bare Cu(111) vs. methylated amorphous SiO₂ standing in for SiOCH, σ(Si-CH₃) = 2.8 nm⁻², σ(OH) = 1.4 nm⁻², initial uptake of tricarbonyl(1,3-cyclohexadiene)ruthenium after the inhibitor bis(dimethylamino)dimethylsilane (100 Pa; a layer with a one-molecule gap in each cell wherever it stays, which leaves SiOCH with none), precursor at 10 Pa by transition-state theory on r2SCAN+rVV10 (no better than guessing on published processes) (remark: this method missed its lab check on sticking probabilities; first steps on ideal surfaces, not a film's selectivity; one patch of a glass that a learned potential made; the limits are for a further step that takes 1 s or no time; the slab may have a lower form; this approach missed its lab check on selectivity) → log10 uptake-rate ratio, Cu(111) over SiOCH, at 150 °C (lower bound) 14.6, log10 uptake-rate ratio, Cu(111) over SiOCH, at 250 °C (lower bound) 12.8, log10 uptake-rate ratio, Cu(111) over SiOCH, at 350 °C (lower bound) 9.5, upper limit of log10 of the uptake rate on Cu(111) over that on SiOCH at 150 °C 15.6, upper limit of log10 of the uptake rate on Cu(111) over that on SiOCH at 250 °C 14.8, upper limit of log10 of the uptake rate on Cu(111) over that on SiOCH at 350 °C 13.5